Computed values

With DFT (r2SCAN), we obtain for the neutral In vacancy (site 2 of 3) in Al2In3N3As2 (space group Cm) (30-atom supercell, referenced to the pure elements) a formation enthalpy of 4.08 eV. With PET-OMat-S (machine-learned potential), we obtain for FeMg2BaH8 (space group P-3m1) a V/N of 10.5 Å³/atom. With SOGGA11, we obtain for Pt6RhCo2Sc3 (space group C2/m) a ΔH_f of -0.83 eV per atom. With DFT-PBEsol, we obtain for Y substituting for Sc in Sc2Mn2O7 (space group Fd-3m) (1 in 8) a substitution energy of -0.37 eV.